Calculated properties

| formula | space group | system | theory | density of states within about 0.2 eV of the Fermi level [states/eV per atom] |
|---|---|---|---|---|
| SnSTe | #156 | 2D sheet, 1L | r2SCAN+rVV10 | 0.302 |
| hcp Ag | - | (0001)-oriented surface, t_film = 14.4 Å | SCC-DFTB (tight binding) | 0.360 |
| Si3CSn2 | #44 | - | r2SCAN | 0.113 |
| ZrPtGe2 | #31 | - | PBE | 0.391 |